1. In10GaPb (C2): PBE formation energy 0.02 eV per atom